YPS4 in I41/acd, Y vacancy, site 8a at 0 0.25 0.38, in the growth that favours it most | r2SCAN with HSE06 band edges (remark: further charges may be stable) | formation energy with Fermi level in mid gap 1.58 eV
K2LiAlH6 in R-3m, Li on K's site, site 6c at 0 0 0.29, in equilibrium with the phases into which the crystal would decompose | r2SCAN with HSE06 band edges | formation energy with Fermi level in mid gap 1.17 eV
palladium selenate (PdSeO4) in C2/c, chlorine incorporated on the oxygen sublattice, site 8f at 0.02 0.23 0.08, in equilibrium with the phases into which the crystal would decompose | r2SCAN with HSE06 band edges | formation energy with Fermi level in mid gap 2.03 eV
rutile magnesium fluoride, aluminum incorporated on the magnesium sublattice, in the growth that favours it most | r2SCAN with HSE06 band edges (remark: further charges may be stable) | formation energy with Fermi level in mid gap -1.42 eV